DFT results

RPBE predicts that an epitaxial two-monolayer Au film constrained to the in-plane lattice of its Ru(0001) substrate (remark: the added element's arrangement is assumed) has a work function of 5.1 eV.

r2SCAN meta-GGA predicts that cleavage fracture on a (111) plane decorated with Ti_Cu substitutional defects in Cu in Fm-3m (Ti at the cleaved surface after relaxation, Ti areal density 4.52 nm⁻², i.e. 1 per 4 in-plane primitive cells, uncharged cell, interlayer spacing 2.06 Å at the cut) has a work function (of the face with Ti) of 4.0 eV.

r2SCAN+rVV10 on rescaled PBEsol geometries gives the (223) face of TiN in Fm-3m (unreconstructed, vicinal to N-terminated (111), second most stable step-edge termination (PBEsol, mid-range chemical potentials), lowest-coordinated atom 3-fold Ti, deficit of 1.3 N atoms per period relative to bulk plus terraces) (remark: not checked against measurements; run without spin, though a magnetic state lies lower) a work function of 5.0 eV. As measured, TiN (Fm-3m) has a work function of 4.7 eV.

r2SCAN+rVV10 on rescaled PBEsol geometries predicts that the (2 -1 1) facet of RuAl in Pm-3m (unreconstructed, vicinal to Al-ended (100), third lowest-energy edge termination in PBEsol at midway chemical potentials, whose least coordinated atom is Ru with 8 neighbours, with 1 fewer Al atom per period than the crystal and its terraces would have) (remark: not checked against measurements; run without spin, though a magnetic state lies lower) has a work function of 4.7 eV.

RPBE on rescaled PBEsol geometries predicts that the (7 7 -2) facet of Mo in Im-3m (stepped surface with (110) terraces, unreconstructed) (remark: not checked against measurements) has a work function of 4.1 eV.

r2SCAN+rVV10 on rescaled PBEsol geometries predicts that the (132) surface of Al in Fm-3m (unreconstructed, vicinal to (111)) (remark: not checked against measurements) has a work function of 4.3 eV. In the lab, Al (Fm-3m) shows a work function of 4.25 eV.

RPBE//rev-vdW-DF2 gives the (001) face of TiSi in Pnma (outer planes as cut: Ti/Si/Si/Ti at depths of 0.0/0.1/1.1/1.2 Å, axes: 6.5 × 3.6 × 5.0 Å) (remark: not checked against measurements) a work function of 3.9 eV.

RPBE//rev-vdW-DF2 predicts that the (221) surface of NiSi2 in Fm-3m (outer planes as cut: Ni/Si2/Ni/Si2 at depths of 0.0/0.5/0.9/1.4 Å) (remark: not checked against measurements) has a work function of 4.6 eV. Measurements on NiSi2 (Fm-3m) find a work function of 5.03 eV.

r2SCAN+rVV10//rev-vdW-DF2 predicts that the (100) face of Ni2Si in Pnma (outer planes as cut: Ni/Si/Si/Ni at depths of 0.0/0.2/0.6/0.8 Å, axes: 5.0 × 3.7 × 7.0 Å) (remark: not checked against measurements) has a work function of 4.7 eV. Measurements on Ni2Si (Pnma) find a work function of 4.94 eV.

r2SCAN+rVV10 gives bare β-Mo2N(001) (remark: the slab's magnetism may be an artefact) a work function of 3.8 eV.

LDA on rescaled PBEsol geometries gives the (354) face of Rh in Fm-3m (stepped surface with (111) terraces, unreconstructed) (remark: not checked against measurements) a work function of 5.3 eV. Experimentally, Rh (Fm-3m) has a work function of 5.03 eV (photoelectric).

r2SCAN+rVV10 predicts that bare RuO2(110) (remark: the slab's magnetism is unchecked; the slab's magnetism is probably much exaggerated) has a work function of 5.7 eV.

RPBE//rev-vdW-DF2 predicts that the (011) face of TiSi2 in Fddd (outer planes as cut: Ti2/Si2/Si2/Ti2 at depths of 0.0/1.0/2.0/3.0 Å, axes: 4.8 × 8.3 × 8.5 Å) (remark: not checked against measurements) has a work function of 2.7 eV. In the lab, TiSi2 (Fddd) shows a work function of 3.95 eV.

DFT (PBEsol) gives the (5 -1 1) facet of NiAl in Pm-3m (unreconstructed, vicinal to Al-ended (100), third lowest-energy edge termination in PBEsol at midway chemical potentials, whose least coordinated atom is Al with 4 neighbours, with 1 more Al atom per period than the crystal and its terraces would have) (remark: not checked against measurements) a work function of 4.2 eV.

RPBE//rev-vdW-DF2 predicts that the (100) face of Al3Sc in Pm-3m (outer planes as cut: AlSc/Al2/AlSc/Al2 at depths of 0.0/2.0/4.1/6.1 Å) (remark: not checked against measurements) has a work function of 3.6 eV.

RPBE//rev-vdW-DF2 gives the (20-21) face of Pd2Si in P-62m (outer planes as cut: Si/Pd/Pd/Pd at depths of 0.0/0.1/0.7/1.4 Å) (remark: not checked against measurements; the surface reconstructs far from this termination) a work function of 4.5 eV. In experiments on Pd2Si (P-62m), the work function is 5.1 eV.